Calculated properties

## 1T-HfSe2, under biaxial strain of +1.5% in the (0001) plane, other dimensions fixed
SevenNet-0+D3(BJ) (machine-learned potential) results
total energy per atom referenced to zero strain: 4.359 meV/atom
average of the two in-plane principal stresses (tension taken as positive): 1.880 GPa